DFT results

Crystal  Symmetry  System  Theory  off-centre shift of oxygen relative to its lattice site [Å]
Ir  No. 225  C-O pair (interstitial C and O off-centre on a vacant Ir site), 108-atom host supercell, solutes separated by 4.39 Å, no host atom adjacent to both, 6 iridium atoms around C and 3 around O  DFT-r2SCAN  1.12